We ran r2SCANh on C12H4I4Se2S4 in P-1 and found that its theoretical Eg is 0.2 eV.

When reidite (ZrSiO4) in I41/a is calculated with LDA (VWN), the theoretical Eg is 4.2 eV. Measurements on ZrSiO4 (body-centred tetragonal, I41/amd) find a band gap of 6.5 eV (approximate).

We ran DFT-r2SCAN on MgLa2NiIn in P4/mmm (+3% shear strain between [110] and [001]) and found that its theoretical Eg is 0.0 eV.

When 6H-Ba3SrTa2O9 is calculated with DFT-HSE06, the theoretical Eg is 5.8 eV.

We ran rMS-RPBEl on HgInSbSe in R3m and found that its theoretical Eg is 0.0 eV.

We ran HSE12 on ordered HfTiCdAl0.5Ga0.5 in #25 (keeping the Hf2Ti2In2AlGa lattice) and found that its theoretical Eg is 0.0 eV.

We ran DFT-PBEsol on Cd4SnSTe4 in #166 and found that its theoretical Eg is 0.0 eV.

When bromoform (CHBr3) in #173 is calculated with vdW-DF-cx, the theoretical Eg is 3.8 eV.

When ordered Ga0.5Al0.375In0.125As0.75Sb0.25 in #8 (-1.2% uniaxial deformation along [100]) is calculated with DFT-HSE06, the theoretical Eg is 0.9 eV.

We ran rVV10 on Ge2Sn3C3 in #6 (-0.75% uniaxial deformation along [100]) and found that its theoretical Eg is 0.0 eV.

We ran HSEsol on Ag2Ge3 in #194 (remark: doubtful: it relaxed to a cell whose proportions differ from the given one's by over 8%) and found that its theoretical Eg is 0.0 eV.

When Nb2MoSe4Te2 in #156 (-0.5% uniaxial deformation along [1-100]) is calculated with rev-vdW-DF2, the theoretical Eg is 0.0 eV.